When KCaPO4 (P2_1/c, monoclinic) is calculated with DFT-LDA, the conduction-band effective mass is 0.56 m_0.

When Ga3Al2P4Sb (Imm2) (+4.5% biaxial strain in the (001) plane, other dimensions held) is calculated with GFN1-xTB (tight binding), the ΔE vs. the undeformed cell is 39.52 meV/atom and the mean in-plane stress σ_∥ (positive = tensile) is 5.541 GPa.